## O vacancy with added H and F near the a-HfO2/a-InGa3Zn2O8 interface, 0.2 Å into the amorphous HfO2 from interface 1
HISS results
remark: one site in one model; includes a wider rearrangement of the stack; a lower structure may be missing; not checked against measurements
passivation reaction energy (negative if exothermic) exchanging atoms with H2 molecules and F2 molecules (Fermi level at mid-gap of amorphous InGa3Zn2O8): -4.57 eV
passivation reaction energy (negative if exothermic) from HF (Fermi level at mid-gap of amorphous InGa3Zn2O8): -1.53 eV